Compound & Symmetry & System & Functional & Remark & Result \\
\hline
acetylacetone (enol) adsorbed on Si0.5Ge0.5(100), with OH on each dimer's Si and H on its Ge, on alternate sides of the row & - & coverage 0.82 per nm², intact & r2SCAN+rVV10 & not checked against measurements; one random arrangement of the alloy; at best metastable, as a reacted form is lower in r2SCAN+rVV10 & adsorption energy (negative if bound) -0.88 eV \\
β-Ga2O3 & C2/m & C on O's site next to F on O's site, charge +1, on the O site with 3 Ga at 1.84 to 1.94 Å, atom: C with 1 O at 1.62 Å and 3 Ga at 1.93 to 1.95 Å, part of the defect & r2SCAN meta-GGA & - & ground-state q$_{Bader}$(C) -0.77 e \\
gaseous SiCl3(O2CH) & - & name: trichloro(formato)silane & ωB97M-V without VV10//ωB97X-D3(BJ) & not checked against measurements & electronic contribution to the mean static polarizability 11.9 Å^3 \\
a-InGaO (In:Ga = 1:5) & - & Ga atom (bonded to 5 O; 3.85 Å from the defect) at an O vacancy holding one H (charge -1; as H on metal; the missing O was bonded to 1 In and 3 Ga; nearest metals Ga at 1.5 Å, Ga at 2.1 Å, Ga at 2.1 Å, In at 2.3 Å and In at 3.5 Å) & r2SCAN meta-GGA & not checked against measurements; a learned potential made the glass; metals trap two of the electrons, and in HSE06 such forms are almost never as stable as charge +1; without the cell's charged background, about 0.2 eV higher per unit of positive charge; with the core hole its sign may differ & Ga 1s XPS binding energy shift (initial-state approximation) referenced to the mean of all Ga sites in the defect-free film 0.03 eV; Ga 1s binding energy shift in the initial-state approximation, relative to the same atom without the defect -0.18 eV \\
dissociative electron attachment to gas-phase SnCl$_3$(NC$_4$H$_8$) producing SnCl$_3$⁻ and NC$_4$H$_8$ & - & ligand: pyrrolidino & r2SCAN-D4//ωB97X-D3(BJ) & not checked against measurements & thermodynamic threshold (T = 0 K) -1.83 eV \\
elementary step SiF$_2$I* → SiF$_2$* + I* on the Ru/Si-terminated (110) surface of RuSi in the CsCl structure type & - & - & harmonic transition-state theory on r2SCAN+rVV10//rev-vdW-DF2 & the same calculation in rev-vdW-DF2 missed its lab check on barriers & lg(k$_{fwd}$/s⁻¹) at 200 °C 10.0; lg(k$_{fwd}$/s⁻¹) at 300 °C 10.5; lg(k$_{fwd}$/s⁻¹) at 400 °C 10.8; log10 of the reverse rate constant in s⁻¹ at 300 °C, per site at unit coverages 9.4 \\
Al$_3$Sc & Pm$\bar{3}$m & In diffusion by exchange with a vacancy, on Al's site, paired with a vacancy of Al & RPBE on r2SCAN geometries & the same calculation in r2SCAN missed its lab check & diffusion activation energy at constant vacancy concentration 0.81 eV \\
freestanding Hf$_{0.5}$Zr$_{0.5}$O$_2$ membrane with (111) faces and 5 cation layers, derived from the monoclinic P21/c polymorph & - & Hf and Zr in alternate planes, at -3% biaxial strain, bare & r2SCAN+rVV10 & not checked against measurements & in-plane stress along the 7.08 Å cell edge in the bulk crystal at the same strain (tensile positive) -13.38 GPa; transverse in-plane stress in an equally strained bulk crystal (⊥ to the cell's 7.08 Å side, tension taken as positive) -8.33 GPa; σ$_{12}$ magnitude for bulk material strained to match the film (axis 1 along the 7.08 Å cell edge, axis 2 in-plane) 2.41 GPa; surface stress f along the 7.08 Å cell axis (f > 0 for tension) 7.70 N/m; τ$_⊥$ (surface stress normal to the 7.08 Å cell edge, tension positive) 2.71 N/m; absolute in-plane shear surface stress parallel to the 7.08 Å cell edge 2.41 N/m \\
bixbyite In$_2$O$_3$ & Ia$\bar{3}$ & point defect V$_{In}$, charge 0, spin 1/2, on the In site with 6 O at a mean 2.19 Å, about C2 symmetry, nucleus: In with 6 O at 2.11 to 2.22 Å, 4.83 Å from the atom with the most spin, mean of 2 alike & HSE06 hybrid DFT & - & C$_Q$(¹¹⁵In) -116 MHz; EFG asymmetry (V$_{xx}$ − V$_{yy}$)/V$_{zz}$ 0.57; spin density integrated over the atom's Voronoi cell 0.000 electrons \\
Re & P6$_3$/mmc & hafnium on a rhenium site at an I2-type (0001) stacking fault & PBEsol on r2SCAN geometries & not checked against measurements & segregation energy at the site closest to the fault plane (negative = bound) -0.636 eV \\
the reaction cyclo[CCHCHCHCH]* → cyclo[CCCHCHCH]* + H* on Al-terminated Al3Ta(110) & - & - & rev-vdW-DF2 & this method missed its lab check & E$_a$ from the adsorbed reactant 1.20 eV \\
dissociation of adsorbed N(CH$_3$)$_3$ into adsorbed CH$_3$N(CH$_2$)CH$_3$ and H on Ni(111) & - & - & rev-vdW-DF2 & this method missed its lab check & E$_a$ from the adsorbed reactant 0.81 eV; energy of the activated complex relative to the reactant in the gas phase -0.30 eV \\
hydroxylated m-ZrO$_2$($\bar{1}$11) surface (4.5 bridging OH/nm²) & - & reaction O-H* + MoO2Cl2 → O-MoO2Cl* + HCl, 1.33 nm² cell, gas at 10 Pa & transition-state theory on r2SCAN+rVV10 & not checked against measurements & E$_a$,des of the gaseous product at 250 °C (Arrhenius) 0.62 eV; log10(A$_{des}$ / s⁻¹) for the gaseous product at 250 °C 15.4; base-10 logarithm of the product desorption rate constant in s⁻¹ at 250 °C 9.4 \\
gas-phase reaction ReCp(CO)2(CNMe) → ReCp(CO)2 + CNMe & - & CNMe: methyl isocyanide & PBE0-D3(BJ) & - & reactant Re-C distance to the leaving group 1.951 Å; total bond order to the leaving ligand (Wiberg-Mayer analysis) 0.98; relaxed bond stiffness (inverse compliance) of the bond being cleaved 333 N/m; sum of Bader atomic charges over the leaving ligand in the reactant -0.14 e; unrelaxed electronic dissociation energy 325 kJ mol⁻¹ \\
Tc–Lu pair (neutral atoms, isolated) & - & lowest electronic state found, spin-unrestricted & scalar-relativistic MP2 & unlike r2SCAN's & twice the total spin projection (2S_z) at 0.4 Å 2 \\
the gas-phase dissociative electron attachment e⁻ + AlH2(NCO) → AlH(NCO) + H⁻ & - & - & CCSD(T)//ωB97X-D3(BJ) & not checked against measurements & thermodynamic threshold (T = 0 K) 2.89 eV \\
hexagonal wurtzite ZnO(0001) surface hydroxylated with 5.6 bridge-bonded OH per nm² & - & reaction O-H* + SiH3(NiPr2) → O-SiH3* + HNiPr2 (first ligand exchange), 1.08 nm² cell & HSE06-D3(BJ)//r2SCAN+rVV10 & r2SCAN+rVV10 missed its lab check on barriers; a barrierless path may exist; the polar slab has an unscreened field & transition state energy with respect to the isolated reactants -1.26 eV; reverse reaction barrier relative to the adsorbed product state 0.04 eV \\
gas-phase reaction LaMe3 + H2O → LaMe2(OH) + CH4 & - & - & CCSD(T)//PBE0-D3(BJ) & not checked against measurements & reaction enthalpy ΔH$_r$ at T = 298 K -196.9 kJ mol⁻¹ \\
H-covered Si(110) & - & reaction SiHCl3(g) + H* → SiHCl2* + HCl(g) (exchange with a surface group; the two bonds swap partners) at a surface Si atom, 1.25 nm² cell & HSE06-D3(BJ)//r2SCAN+rVV10 & not checked against measurements & barrier height referenced to the adsorbed state 2.43 eV; transition state energy with respect to the isolated reactants 2.05 eV; reverse reaction barrier relative to the adsorbed product state 1.74 eV; overall activation energy, largest rise from any state to a later one, with desorption included 2.43 eV \\
amorphous HfO$_2$ with 6.7 OH groups/nm² & - & C atom (in C2F3O2; bonded to 3 F and C) of reacted CF3COOH (split into C2F3O2 (on Hf) and H (on O)), coverage 0.84 per nm² & HSE06 ΔSCF on r2SCAN+rVV10 geometries & its lab check passed, but had no case like this; one small patch, and a learned potential made the glass; other products may be lower & binding energy E$_b$ of the carbon 1s level with respect to the vacuum level of the surface without adsorbates (calibrated to one measured line) 297.65 eV \\
clean Ge(001)-(2×1) & - & reaction Ge2H6(g) → GeH3* + GeH3* (dissociative adsorption; the two halves go to facing atoms of two dimer rows) at whichever two nearby dimer atoms give the lowest path (bare Ge and bare Ge), 2.56 nm² cell & transition-state theory on RPBE//r2SCAN+rVV10 & r2SCAN+rVV10 missed its lab check on barriers & lg(r/s⁻¹) per free surface site, gas → TS, 1 Torr, 300 °C -7.8; lg(r/s⁻¹) per free surface site, gas → TS, 1 Torr, 400 °C -6.4; lg(r/s⁻¹) per free surface site, gas → TS, 1 Torr, 500 °C -5.4 \\
reaction Nb(OH)(g) → Nb(g) + OH(g) & - & - & ωB97M-V//ωB97X-D3(BJ) & not checked against measurements & 0 K bond dissociation energy 4.70 eV \\
corundum (Al$_2$O$_3$) & - & point defect C$_{i}$, charge +3, spin 1/2, about C1 symmetry, nucleus: O with 4 Al at 1.85 to 2.01 Å, 2.49 Å from the atom with the most spin & HSE06 hybrid DFT & a lower, rearranged state exists & isotropic ¹⁷O hyperfine constant A$_{iso}$ -14.8 MHz; anisotropic ¹⁷O hyperfine coupling constant b (A∥ = a + 2b) -5.90 MHz; quadrupolar coupling constant χ of oxygen-17 2.39 MHz; EFG asymmetry (V$_{xx}$ − V$_{yy}$)/V$_{zz}$ 0.70; spin density integrated over the atom's Voronoi cell 0.034 electrons; l = 0 projected spin population in the atom's PAW sphere 0.002 electrons \\
Ir(111)-(2×2) with 0.25 ML of O in fcc sites & - & C atom (bonded to H, 2 C and Zr; one of 5 alike) of intact adsorbed ZrCp(NMe2)3, coverage 0.98 per nm² & r2SCAN ΔSCF on r2SCAN+rVV10 geometries & its lab check passed, but had no case like this & Fermi-referenced C 1s XPS binding energy calibrated to a single measured peak 284.42 eV \\